Calculated properties

formula, symmetry, case, functional, result
AuCl3, P21/c, +1.5% biaxial strain in the (001) plane, evGW0@r2SCAN, theoretical Eg (direct) 3.715 eV; median optical excitation energy 8.649 eV
BaOsSbO6, P312, -, DFT-HSE06, net spin moment 0.33 μB/atom